DFT results

- Cd3TeS2(22-1) surface (space group Cc, #9): r2SCAN+rVV10 surface energy σ 0.59 J/m2